We ran PBEsol on HSE06 geometries on the model's 23 Ge atoms bonded to four O in the amorphous GeO2 in a stack of GeO2 film on the Ge(001) substrate (remark: atoms' shifts narrowly missed their lab check; one small model of the interface; includes this model's interface dipole) and found that its mean initial-state ΔBE(Ge 2p) relative to the Ge interior average is 0.20 eV, its initial-state Ge 2p XPS shift (minimum, referenced to the average peak position inside the Ge) is 0.01 eV and its upper end of the range of initial-state Ge 2p BE shifts from the mean line inside the Ge is 0.53 eV.